tetragonal TaTi4C5 [No. 87] | PET-OMat-S (machine-learned potential) | cell volume per atom: 10 Å3/atom
cubic CaCu3O4 [No. 223], neutral O vacancy (V_O), 32-atom host supercell | r2SCAN meta-GGA | mean outward relaxation of the nearest neighbours around the defect: 0.040 Å | largest displacement magnitude among host-lattice atoms: 0.140 Å
rhombohedral Nb6C3N [No. 146], B substitutional on C (B_C) (site 1 of 3), 1 in every 12 substituted | r2SCAN+SOC | N(E) within ~0.4 eV of E_F: 0.425 states/eV per atom
tetragonal Cs3RbS2 [No. 115], neutral Cs vacancy (V_Cs) (site 3 of 3), 24-atom host supercell | PBEsol+D3(BJ) | computed largest spacing between adjacent energy levels near the Fermi level: 2.022 eV | computed energy gap between occupied and unoccupied states: 0.000 eV
GaAl4N5 [I-4], (100) surface, 3.5 Å film | r2SCAN meta-GGA | E_surf: 3.7 J m-2
Pt2Se3Te, neutral Pt vacancy (V_Pt) (next to 5 Se and 1 Te) in a sheet, 24-atom host supercell | HSE06+D3(BJ) (remark: doubtful) | workfunction: 5.3 eV
monoclinic GeCu2O4 [No. 15], Sn substitutional on Ge (Sn_Ge), 1 in every 4 substituted | r2SCAN+rVV10 | computed largest spacing between adjacent energy levels near the Fermi level: 0.895 eV | computed energy gap between occupied and unoccupied states: 0.895 eV
KBr3 [P-1], (001) surface, 21.0 Å film | HSE06 hybrid DFT | ionization energy: 6.9 eV